Computed values

The P-Mg pair (P(Si)–Mg(Si)) in alpha-quartz SiO2 (charge -1) was studied in r²SCAN, where its Bader partial charge q on one oxygen atom lying 3.0 Å from the defect center equals -1.58 e, its Bader partial charge q on one oxygen atom lying 3.1 Å from the defect center equals -1.61 e, its Bader partial charge q on one silicon atom lying 3.4 Å from the defect center equals 3.23 e, its Bader partial charge q on one silicon atom lying 3.5 Å from the defect center equals 3.20 e, its Bader partial charge q on one silicon atom lying 3.8 Å from the defect center equals 3.23 e and its Bader partial charge q on one silicon atom lying 3.9 Å from the defect center equals 3.21 e.
A surface O atom (bonded to Hf, and to Hf of the adsorbate; accepting an H bond from O; level with the adsorbate-free surface's top heavy atom) beside the adsorbed product of the step O-Hf(C5H5)(NMe2)2* + O3 → O-Hf(NMe2)2(C5H5O3)* (earlier: HfCp(NMe2)3 binds at O-H and loses NMe2 as HNMe2) on hydroxylated monoclinic HfO2(-111), with 2.3 terminal OH and 2.3 bridging OH per nm² (coverage 0.76 per nm²) was studied in r2SCAN on r2SCAN+rVV10 geometries (remark: the product may have lower forms), where its initial-state Bader charge of O (no core hole) equals -1.22 e and its Bader charge on O in the core-hole state, including the charge of the hole equals -0.74 e.